First-principles data

crystal  space group  system  method  remark  result
2H-MoTe2  P63/mmc  Na on Mo's site  r2SCAN+rVV10 with HSE06 band edges  such peaks were too low in GaN  luminescence band maximum for radiative capture of a hole by the defect with charge -2 0.66 eV
inverse spinel zinc orthostannate  P4₁22, no. 91  Pt_Sn  r2SCAN with HSE06 band edges  the carriers may be the host's own; a charge may not be stable; such peaks were too low in GaN  PL band maximum ħω_max for radiative capture of a CBM electron in charge state +1 1.72 eV
monoclinic ScAl₇N₈  Cm, no. 8  Re_Al, an ordered alloy, on the 2a site with 4 N neighbours at a mean 1.91 Å  r2SCAN with HSE06 band edges  such peaks were too low in GaN  PL band maximum ħω_max for radiative capture of a CBM electron in charge state +2 2.32 eV
Zn4SeS3  P-43m  Pd on Zn's site, an ordered alloy  r2SCAN with HSE06 band edges  such peaks were too low in GaN  luminescence band maximum for radiative capture of a hole by the defect with charge -1 1.32 eV
ZnTe  F-43m  Gd on Zn's site  r2SCAN+rVV10 with HSE06 band edges + a polaron self-interaction correction  a charge may not be stable; such peaks were too low in GaN; this method missed its lab check on levels  luminescence band maximum for radiative capture of a hole by the defect with charge 0 1.46 eV